wurtzite AlN in which Mg replaces 12.5% of the cations and 4.17% of the N sites are left vacant for charge compensation, zero stress, one Al42Mg6N46 special quasirandom structure (SQS) by r²SCAN+rVV10 -> crystallographic density 3.102 g/cm3, effective frequency of polar phonons polarised perpendicular to c 643 cm-1, effective polar phonon frequency parallel to c 580 cm-1
monoclinic (P21/c) HfO2 with La on 12.5% of the cation sites and compensating vacancies on 3.12% of the O sites, with the dopants clustered on neighbouring sites, stress-free, Hf28La4O62 cell by r²SCAN+rVV10 -> crystallographic density 9.535 g/cm3, effective polar phonon wavenumber 295 cm-1
dual cation-doped m-ZrO2 (P21/c) with Y on 12.5% and Ge on 6.25% of cation sites and charge-compensating vacancies on 3.12% of O sites, zero stress, one Zr26Y4Ge2O62 special quasirandom structure (SQS) by r²SCAN+rVV10 -> crystallographic density 5.650 g/cm3, effective polar phonon wavenumber 340 cm-1
solid Ga2(C7H8NO)2(Me)4 (C7H8NO has SMILES CC([O-])c1ccccn1), molecular crystal, space group P2/c, Z = 2 in the primitive cell by rev-vdW-DF2 -> dens. 1.521 g/cm3, lattice parameter (unique axis) 8.522 Å
Hf0.5Zr0.5O2 with the monoclinic P21/c structure, Sr acceptors on 3.12% of the cation sublattice, O-site vacancies (1.56%) providing charge compensation, in-plane lattice fixed to the polar phase's (111) plane at +1% biaxial strain, most stable orientation of this phase, one Zr16Hf15SrO63 special quasirandom structure by r²SCAN+rVV10 -> crystallographic density 8.136 g/cm3, effective polar phonon wavenumber 336 cm-1
Rh2Si (Pnma), randomly placed Si vacancies, 6.2 per 100 lattice sites, or 19% of the Si sites by DFT (PBEsol) (remark: the perfect host distorts too) -> volumetric mass density 10.1 g/cm3, (V − V_perfect)/V_perfect at equal number of lattice sites (uncertainty ≥ 0.5 pp) -3.4 %
monoclinic (P21/c) ZrO2 with Al on 6.25% of the cation sites and compensating vacancies on 1.56% of the O sites, clamped to the polar phase's (001) plane at +2% biaxial strain, in its own lowest orientation, one quasi-random Zr30Al2O63 cell by r²SCAN+rVV10 -> crystallographic density 5.639 g/cm3, effective polar phonon wavenumber 349 cm-1
Mg-doped tetragonal (P42/nmc) Hf0.5Zr0.5O2 with Mg on 6.25% of cation sites and compensating vacancies on 3.12% of O sites, in-plane lattice fixed to the polar phase's (001) plane at -2% biaxial strain, most stable orientation of this phase, one Hf15Zr15Mg2O62 special quasirandom structure by r²SCAN+rVV10 (remark: the tetragonal cell is distorted, and is tetragonal only on average) -> crystallographic density 8.070 g/cm3, effective polar phonon wavenumber 235 cm-1
HfO2 with the monoclinic P21/c structure, Sr acceptors on 6.25% of the cation sublattice, O-site vacancies (3.12%) providing charge compensation, in-plane lattice fixed to the polar phase's (111) plane at +2% biaxial strain, most stable orientation of this phase, one Hf30Sr2O62 special quasirandom structure by r²SCAN+rVV10 -> crystallographic density 9.981 g/cm3, effective polar phonon wavenumber 321 cm-1
WSi2 (I4/mmm), randomly placed P atoms on Si sites, 3.2 per 100 lattice sites, or 5% of the Si sites by DFT (PBEsol) -> volumetric mass density 9.97 g/cm3, (V − V_perfect)/V_perfect at equal number of lattice sites (uncertainty ≥ 0.5 pp) -0.1 %
tetragonal (P42/nmc) Hf0.5Zr0.5O2 doped with 6.25 at.% Ce (cation basis), in-plane lattice fixed to the polar phase's (111) plane at -1% biaxial strain, most stable orientation of this phase, one Hf15Zr15Ce2O64 special quasirandom structure by r²SCAN+rVV10 -> crystallographic density 8.270 g/cm3, effective polar phonon wavenumber 155 cm-1
ScAl3 (Pm-3m), randomly placed Al atoms on Sc sites, defect-to-lattice-site ratio 2.9:100, corresponding to 12% of the scandium positions by DFT (PBEsol) -> volumetric mass density 3.04 g/cm3, (V − V_perfect)/V_perfect at equal number of lattice sites (uncertainty ≥ 0.5 pp) -0.2 %
wurtzite GaN with Y on 33.3% of the cation sites, (0001) film at -3% biaxial strain, one quasi-random Ga32Y16N48 cell by r²SCAN+rVV10 -> crystallographic density 5.818 g/cm3, effective frequency of polar phonons polarised perpendicular to c 487 cm-1, effective polar phonon frequency parallel to c 447 cm-1
TiN (Fm-3m), randomly placed Si atoms on Ti sites, defect-to-lattice-site ratio 2.9:100, corresponding to 6% of the titanium positions by DFT (PBEsol) -> volumetric mass density 5.45 g/cm3, (V − V_perfect)/V_perfect at equal number of lattice sites (uncertainty ≥ 0.5 pp) -0.8 %
hexagonal wurtzite AlN containing lanthanum on 25% of cation sites, arranged as whole columns along [0001], supercell of Al36La12N48, σ_ij = 0 for all components by r²SCAN+rVV10 -> crystallographic density 4.586 g/cm3, effective frequency of polar phonons polarised perpendicular to c 461 cm-1, effective polar phonon frequency parallel to c 434 cm-1
polar orthorhombic (Pca21) Hf0.5Zr0.5O2 with Al on 6.25% of the cation sites and compensating vacancies on 1.56% of the O sites, (111)-oriented film at 0% biaxial strain, single Hf15Zr15Al2O63 special quasirandom structure by r²SCAN+rVV10 -> crystallographic density 7.982 g/cm3, effective polar phonon wavenumber 287 cm-1
solid Ru(C10H14)(C10H8) (C10H14 has SMILES CC1=CCC2C=CCC1C2, C10H8 has SMILES c1ccc2ccccc2c1), molecular crystal, space group P21/c, Z = 4 in the primitive cell by rev-vdW-DF2 -> dens. 1.673 g/cm3, lattice parameter (unique axis) 10.343 Å
solid In(hfac)(Me)2, ordered representation of a disordered molecular crystal, in space group I41/a, primitive cell containing 8 formula units by rev-vdW-DF2 (remark: the volume may be wrong, to judge by measurements) -> dens. 2.180 g/cm3, lattice constant a 20.630 Å, lattice constant c 10.078 Å, lowest optical phonon frequency ω_opt(Γ) 13 cm-1
Al3Pd2 (P-3m1), antisite disorder, S_LRO = 0.75, versus 1 for the ordered crystal and 0 for random site occupancy by DFT (PBEsol) -> volumetric mass density 6.09 g/cm3, (V − V_perfect)/V_perfect at equal number of lattice sites (uncertainty ≥ 0.5 pp) 1.4 %
Zr(C5H5)2Cl2 as a crystalline solid, molecular crystal, space group P-1, Z = 4 in the primitive cell by rev-vdW-DF2 -> dens. 1.863 g/cm3, lowest optical phonon frequency ω_opt(Γ) 25 cm-1
monoclinic (P21/c) HfO2 with Si on 6.25% of the cation sites, clamped to the polar phase's (111) plane at -2% biaxial strain, in its own lowest orientation, one quasi-random Hf30Si2O64 cell by r²SCAN+rVV10 (remark: the monoclinic phase is strongly distorted) -> crystallographic density 9.863 g/cm3, effective polar phonon wavenumber 311 cm-1
iron-doped wurtzite AlN (16.7% of cation sites), zero stress, one Al40Fe8N48 special quasirandom structure (SQS) by r²SCAN+rVV10 (remark: an electronic state is unsure) -> crystallographic density 3.589 g/cm3, effective frequency of polar phonons polarised perpendicular to c 649 cm-1, effective polar phonon frequency parallel to c 593 cm-1
ZrO2 with the monoclinic P21/c structure, Sc acceptors on 18.8% of the cation sublattice, O-site vacancies (4.69%) providing charge compensation, zero stress, one Zr26Sc6O61 special quasirandom structure (SQS) by r²SCAN+rVV10 -> crystallographic density 5.383 g/cm3, effective polar phonon wavenumber 351 cm-1
polar orthorhombic (Pca21) HfO2 with Sc on 6.25% of the cation sites and Ta on 6.25% of the cation sites, stress-free, one quasi-random Hf28Sc2Ta2O64 cell by r²SCAN+rVV10 -> crystallographic density 10.209 g/cm3, effective polar phonon wavenumber 312 cm-1